[r2SCAN] (001) Zr3GeO8 surface (space group #121) (remark: on the second side of (001), O next to Zr, H to O): dissociation barrier of adsorbed H2O with the functional used in this calculation = 0.29 eV, transition-state energy for H2O dissociation with the trial's functional = -0.89 eV, energy of side-by-side H2O dissociation products with the DFT functional chosen for the trial = -1.10 eV